First-principles data

We ran PBEsol on Mg₂SiTe₄ (I4̄2m, No. 121) and found that its average volume per atom is 33.5 Å3/atom.
We ran r2SCAN on PbGe₂ (C2/m, No. 12) and found that its average volume per atom is 28.4 Å3/atom.
When CuAuV₂ (P4/mmm, No. 123) is calculated with r2SCAN, the average volume per atom is 13.8 Å3/atom.
We ran SevenNet-l3i5 (machine-learned potential) on Li₃SO₄F (P4̄3m, No. 215) and found that its average volume per atom is 10.3 Å3/atom.